Computed values

AgCs2As (Cmcm, no. 63), neutral missing As atom, 32-atom cell, from the pure elements; DFT (r2SCAN) (remark: doubtful); E_form 3.25 eV
Ga2Sc4CN (P-3m1, no. 164), neutral N antisite on the Sc site (next to 3 C), 32-atom cell, from the pure elements; SevenNet-l3i5 (machine-learned potential); E_form 4.85 eV
LuYS3 (Cmcm, no. 63), neutral native Lu interstitial, 30-atom cell, from the pure elements; hybrid DFT (HSE06) (remark: doubtful: it includes the strain energy of another functional's geometry); E_form 2.64 eV
Ga5InP5As (Cm, no. 8), neutral native As interstitial, 36-atom cell, from the pure elements; SevenNet-0 (machine-learned potential); E_form 1.41 eV
Co2YLa (Amm2, no. 38), neutral Co antisite on the Y site, 28-atom cell, from the pure elements; hybrid DFT (HSE06) (remark: doubtful: it includes the strain energy of another functional's geometry); E_form -6.44 eV
In4Ga3P3As4 (Cm), neutral Ga-on-As antisite (site 1 of 4), 42-atom cell, from the pure elements; vdW-DF-C09 (remark: doubtful: it includes the strain energy of another functional's geometry); E_form 1.80 eV
Sc3GeN2 (P63/mmc, no. 194), neutral missing Sc atom (6-fold site), 36-atom cell, from the pure elements; r2SCAN+SOC (remark: doubtful: it includes the strain energy of another functional's geometry); E_form 4.57 eV
AlZn3Cu4Ca2 (P-4m2, no. 115), neutral Cu antisite on the Zn site (5-fold site), 30-atom cell, from the pure elements; vdW-DF-C09 (remark: doubtful: it includes the strain energy of another functional's geometry); E_form 0.54 eV
VPt2Pd (P4/mmm), neutral V-on-Pd antisite, 32-atom cell, from the pure elements; hybrid DFT (HSE06) (remark: doubtful: it includes the strain energy of another functional's geometry); E_form -1.15 eV
AlGa2In4As7 (Cm, no. 8), neutral missing Ga atom (site 1 of 2), 42-atom cell, from the pure elements; PET-OMat-S+D3(BJ) (machine-learned potential); E_form 2.59 eV
ScMgSe2 (P-3m1, no. 164), neutral native Sc interstitial, 36-atom cell, from the pure elements; DFT (r2SCAN); E_form 3.42 eV
Al3RuTa2 (P63/mmc, no. 194), neutral Ta antisite on the Ru site, 36-atom cell, from the pure elements; MACE-MPA-0 (machine-learned potential); E_form 1.82 eV